Compound, Space group, Functional, Real part of the dielectric function at 633 nm, ε″(633 nm)
Pt3AuB, R-3m, r2SCAN, -6.5, 14
Mg2TiFeRh4, P4/mmm, r2SCAN, 5.3, 25